Crystal, Case, Functional, Remark, Reverse activation barrier from the separately adsorbed products [eV]
RuCl2(CO)2(a) → RuCl2(CO)(a) + CO(a) on chlorine-precovered ruthenium (0001) at 5.9 Cl nm⁻², A = 1.02 nm², rev-vdW-DF2, "this method missed its lab check on clean surfaces' barriers; an adsorbed state may be short-lived; the barrier may be too high, as the path starts above the reactants' lowest state; the saddle has no imaginary mode on a rigid slab; the barrier may be too low, as DFT didn't follow the whole path; an earlier saddle may be higher", 1.49
BH3* + F* → BH2* + HF* on Mo(110) predosed to 7.1 F per nm², A = 1.12 nm², r2SCAN+rVV10//rev-vdW-DF2, "the same calculation in rev-vdW-DF2 missed its lab check on clean surfaces' barriers; the layer rearranges into a higher form than its reference, and a lower one may exist; an adsorbed state may be short-lived", 0.68